| Formula | System | Theory | Remark | Mean adsorption energy per H atom (H taken from gaseous ½ H2, negative if exothermic) [eV] |
|---|---|---|---|---|
| layer of atomic H on stepped Rh(211) | 9.9 H atoms/nm² | RPBE on rescaled rev-vdW-DF2 geometries | the same calculation in rev-vdW-DF2 missed its lab check on pure metals | -0.37 |